Simulation summary

Q: What does r2SCAN+rVV10 give for Cs2LiIrCl6 (cesium lithium iridium chloride) [P-3m1, No. 164]?
A: The average electron effective mass is 2.00 m_0.

Q: What does r2SCAN give for GaO [Immm]?
A: The average electron effective mass is 0.31 m_0.

Task: estimate the r2SCAN+rVV10 result for Na5CaBr7 (sodium calcium bromide) [Cmcm, No. 63].
Answer: average electron effective mass 1.10 m_0

Q: What does r2SCAN+rVV10 give for Ba2ZrS4 (barium zirconium sulfide) [I4/mmm, No. 139]?
A: The average electron effective mass is 0.29 m_0.